DFT results

manganese silicide Mn3Si2 in No. 166; SevenNet-l3i5 (machine-learned potential); elastic constant C44 46.24 GPa; ν_VRH 0.409; polycrystalline longitudinal sound velocity 6.191 km s⁻¹; transverse sound velocity v_t of the polycrystalline aggregate 2.424 km s⁻¹; θ_D from elastic constants 348.8 K
Sc3Pd2GaSn3 intermetallic in No. 174; MACE-MPA-0 (machine-learned potential); elastic constant C44 44.46 GPa; ν_VRH 0.321; polycrystalline longitudinal sound velocity 4.404 km s⁻¹; transverse sound velocity v_t of the polycrystalline aggregate 2.262 km s⁻¹; θ_D from elastic constants 276.3 K
Ga3AlSe2S2 in No. 156; SevenNet-l3i5+D3(BJ) (machine-learned potential); elastic constant C44 6.81 GPa; ν_VRH 0.300
NiSi2 (nickel disilicide) in No. 225; DFT (PBEsol); elastic constant C44 75.66 GPa; ν_VRH 0.351; polycrystalline longitudinal sound velocity 6.837 km s⁻¹; transverse sound velocity v_t of the polycrystalline aggregate 3.273 km s⁻¹; θ_D from elastic constants 465.4 K
V7Cu in I4/mmm; PET-OMAD-S (machine-learned potential); elastic constant C44 20.59 GPa; ν_VRH 0.417; polycrystalline longitudinal sound velocity 5.553 km s⁻¹; transverse sound velocity v_t of the polycrystalline aggregate 2.091 km s⁻¹; θ_D from elastic constants 302.4 K
Ru3RhNiAl5 intermetallic in No. 99; DFT (r2SCAN); elastic constant C44 120.4 GPa; ν_VRH 0.266; polycrystalline longitudinal sound velocity 6.867 km s⁻¹; transverse sound velocity v_t of the polycrystalline aggregate 3.877 km s⁻¹; θ_D from elastic constants 546.4 K
V5MnFe4 intermetallic in No. 123; SevenNet-l3i5 (machine-learned potential); elastic constant C44 14.56 GPa; ν_VRH 0.450; polycrystalline longitudinal sound velocity 5.500 km s⁻¹; transverse sound velocity v_t of the polycrystalline aggregate 1.665 km s⁻¹; θ_D from elastic constants 246.6 K
AgMnTe2 in R3m; SevenNet-l3i5 (machine-learned potential) (remark: not the ground state); elastic constant C44 11.24 GPa; ν_VRH 0.384; polycrystalline longitudinal sound velocity 3.204 km s⁻¹; transverse sound velocity v_t of the polycrystalline aggregate 1.389 km s⁻¹; θ_D from elastic constants 154.6 K
sodium zinc cadmium arsenide Na2ZnCdAs2 in No. 115; PET-OMat-S (machine-learned potential); elastic constant C44 12.75 GPa; ν_VRH 0.300; polycrystalline longitudinal sound velocity 3.354 km s⁻¹; transverse sound velocity v_t of the polycrystalline aggregate 1.792 km s⁻¹; θ_D from elastic constants 210.1 K
CoRh4Ni2Cu in P4mm; DFT (r2SCAN) (remark: doubtful); elastic constant C44 134.2 GPa; ν_VRH 0.318; polycrystalline longitudinal sound velocity 5.618 km s⁻¹; transverse sound velocity v_t of the polycrystalline aggregate 2.902 km s⁻¹; θ_D from elastic constants 415.7 K
In6GaSb7 in R3; MACE-MPA-0 (machine-learned potential); elastic constant C44 16.12 GPa; ν_VRH 0.307; empirically estimated Vickers hardness 2.814 GPa; polycrystalline longitudinal sound velocity 3.506 km s⁻¹; transverse sound velocity v_t of the polycrystalline aggregate 1.851 km s⁻¹; θ_D from elastic constants 188.1 K
La2Ru3CoAl4 intermetallic in No. 115, lattice parameters set to La2Ru3CoGa4 values; PET-OMat-S (machine-learned potential); elastic constant C44 20.15 GPa; ν_VRH 0.367; polycrystalline longitudinal sound velocity 4.566 km s⁻¹; transverse sound velocity v_t of the polycrystalline aggregate 2.094 km s⁻¹; θ_D from elastic constants 263.9 K
Ti5WCo4 in P4/mmm; PET-OMat-S (machine-learned potential); elastic constant C44 60.84 GPa; ν_VRH 0.347; polycrystalline longitudinal sound velocity 5.391 km s⁻¹; transverse sound velocity v_t of the polycrystalline aggregate 2.606 km s⁻¹; θ_D from elastic constants 363.5 K
TiGeSe in No. 129; PET-MAD-S 1.6 (machine-learned potential); elastic constant C44 68.65 GPa; ν_VRH 0.241; polycrystalline longitudinal sound velocity 5.529 km s⁻¹; transverse sound velocity v_t of the polycrystalline aggregate 3.230 km s⁻¹; θ_D from elastic constants 413.6 K
tantalum antimonide Ta3Sb4 in No. 139; PET-OMAD-S (machine-learned potential); elastic constant C44 55.96 GPa; ν_VRH 0.289; polycrystalline longitudinal sound velocity 3.996 km s⁻¹; transverse sound velocity v_t of the polycrystalline aggregate 2.177 km s⁻¹; θ_D from elastic constants 264.3 K
MgAl2GeO6 in No. 146; rigid-ion Morse (force field); elastic constant C44 89.18 GPa; ν_VRH 0.293; polycrystalline longitudinal sound velocity 9.127 km s⁻¹; transverse sound velocity v_t of the polycrystalline aggregate 4.940 km s⁻¹; θ_D from elastic constants 786.6 K